Calculated properties

Pt<sub>2</sub>AgZn<sub>2</sub> (space group P4/mbm, tetragonal), (100) surface plane, 11.0 Å thin film
functional: r2SCAN+SOC
remark: doubtful: the k-mesh, or the interpolation on it, may be too coarse
workfunction: 4.7 eV

Mo2SSe2Te, Cl substituting for S in a sheet, 1 in 6
functional: DFT-r2SCAN
remark: doubtful
workfunction: 4.1 eV

ZrTiSi, thin (001)-oriented layer, roughly 7 angstroms thick, using the ordered phase's crystallographic axes
functional: PBEsol+SOC
workfunction: 3.3 eV

ZrTiCoPd, thin (110)-oriented layer, roughly 8 angstroms thick, using the ordered phase's crystallographic axes
functional: DFT-r2SCAN
workfunction: 3.8 eV